crystal  space group  functional  remark  result
tetragonal Rb5KO2Te  P4/mmm  r²SCAN  doubtful  reciprocal of the direction-averaged inverse hole effective mass 1.476 mₑ
rhombohedral Pb6ZnS2Se5  R3m  PBEsol  -  reciprocal of the direction-averaged inverse hole effective mass 0.654 mₑ
trigonal TiSi4C5  P3m1  r²SCAN  -  reciprocal of the direction-averaged inverse hole effective mass 0.711 mₑ
orthorhombic Ba3SSe2  Immm  TM  -  reciprocal of the direction-averaged inverse hole effective mass 0.550 mₑ
SnPtO4  P2/m  MGGAC  doubtful  reciprocal of the direction-averaged inverse hole effective mass 4.811 mₑ
orthorhombic Mg2Cd3ZnS6  C222  r²SCAN  -  reciprocal of the direction-averaged inverse hole effective mass 0.506 mₑ
trigonal RbLiAg2Te2  P-3m1  optB88-vdW  -  reciprocal of the direction-averaged inverse hole effective mass 0.225 mₑ
Ag2SiTeO6  R3  PBEsol  -  reciprocal of the direction-averaged inverse hole effective mass 1.595 mₑ; elastic constant C11 238.4 GPa; elastic constant C12 111.0 GPa; elastic constant C13 68.63 GPa; elastic constant C33 156.9 GPa